Simulation summary

According to HSE12s, the (010) face of PdRu3Zr2Si3 (space group No. 38) (21.7 Å thick layer) (remark: doubtful: it includes the strain energy of another functional's geometry) has a surface energy of 2.5 J/m2. According to r2SCAN, a neutral O monovacancy (3-fold site) in VBaS2O8 (space group No. 148) (simulation box of 36 atoms) has a calculated widest gap near the Fermi level of 2.028 eV and a calculated gap between filled and empty levels of 2.028 eV. At the r2SCAN level, the (110) face of β-RbSiH3 (14.0 Å thick layer) shows a distance between the film's outermost nuclei of 12.75 Å and a shortest distance between two atoms of 1.532 Å. According to r2SCAN+D4, ZnHg2STe2 (space group No. 8) has a formation energy of -0.3 eV/atom. According to MACE-MPA-0 (machine-learned potential), Nb substituting for Ti (next to 4 Al and 8 Ti) in Ti5Zn2Al (space group I4/mmm) (1 in 20) has a substitution energy of 0.0 eV. At the HISS level, the (11-20) face of ZnCo2Y (space group No. 160) (4.0 Å thick layer) shows a calculated band gap of 0.0 eV. According to PBEsol, AuPdV (space group No. 107) has a density of states within about 0.2 eV of the Fermi level of 0.997 states/eV per atom and a mean Fermi velocity of 3.370 10⁵ m/s. According to MACE-MPA-0 (machine-learned potential), ordered MoGe0.5Si1.5 (space group No. 99) has a bulk modulus of 219 GPa.